First-principles data

Boltzmann equation in the hybrid HSE06 run on monoclinic Ca₅SrO₆ in C2/m finished: ratio of the best direction's lattice thermal conductivity to the worst's at 600 K by the Boltzmann equation in HSE06 = 1.22, lattice thermal conductivity in its worst direction at 600 K by the Boltzmann equation in HSE06 = 3.64 W/(m K), mean width of the phonons, as a share of their frequency, at 600 K by the Boltzmann equation in HSE06 = 5.06 %, mean lattice thermal conductivity in HSE06 at 600 K = 4.05 W/(m K)